Calculated properties

- Zn2Ga4Al [R-3m]: DFT (r2SCAN) crystallographic density D_x 6.11 g/cm3
- BaIn4 [I4/mmm, #139]: DFT (r2SCAN) crystallographic density D_x 6.53 g/cm3
- ordered In0.5Ga0.5PS4 [P222, #16]: r2SCAN+rVV10 (remark: elastically unstable) crystallographic density D_x 2.58 g/cm3
- La3SbS6 [Cmc21, #36]: r2SCAN+rVV10 crystallographic density D_x 4.48 g/cm3
- Mg2SbO2(AsO4) [Cmcm, #63]: DFT (r2SCAN) crystallographic density D_x 4.37 g/cm3
- La2Rh3Si5 [Ibam]: DFT (r2SCAN) crystallographic density D_x 6.90 g/cm3
- CrSiAsO [Pmc21, #26]: DFT (r2SCAN) crystallographic density D_x 4.45 g/cm3
- PdIn2Sn2 [I41/amd, #141]: DFT (r2SCAN) crystallographic density D_x 7.74 g/cm3
- HgSb2 [Cmcm]: r2SCAN+rVV10 crystallographic density D_x 8.61 g/cm3
- Mg2Te2O7 [Cm, #8]: DFT (r2SCAN) (remark: elastically unstable) crystallographic density D_x 4.76 g/cm3
- alpha-BaCu4S3: DFT (r2SCAN) crystallographic density D_x 5.54 g/cm3
- Ba2NiIr3Sn4 [P-4m2, #115]: DFT (r2SCAN) crystallographic density D_x 9.91 g/cm3